DFT results

Q: What does PET-OMAD-S (machine-learned potential) give for ordered In0.25Ga0.375Al0.375N in No. 6?
A: The volume is 12.0 Å³/atom.

Q: What does MACE-MPA-0 (machine-learned potential) give for SrPbTi2O6 in Pmm2?
A: The volume is 12.9 Å³/atom.